First-principles data

[DFT-HSE06] sodium lanthanum iridium oxide NaLa2IrO6 in P2_1/c, (010) surface, top layer O, then O and La, from the bulk band edges: valence band maximum below the vacuum level = 5.65 eV
[DFT-r2SCAN] Zr6Ru7Al16 in Fm-3m, (111) surface, ending in half a plane of Zr over 3 Al: average surface energy = 2.00 J/m^2, mean tensile surface stress τ (in-plane average) = 1.3 N/m